First-principles data

(2×2) phase of fcc-site O on Ir(111) at 1/4 ML coverage, surface Ir atom (bonded to 9 Ir, and to C of the adsorbate; 1.2 Å below the adsorbate-free surface's top heavy atom) beside intact adsorbed (1,5-cyclooctadiene)(ethylcyclopentadienyl)iridium, at a coverage of 0.98/nm²; RPBE ΔSCF on r2SCAN+rVV10 geometries (remark: its lab check passed, but had no case like this); Ir 4f7/2 core-level binding energy relative to E$_{F}$ (calibrated against one experimental peak) 60.47 eV; binding energy offset of the iridium 4f7/2 photoemission peak from the substrate's own peak -0.34 eV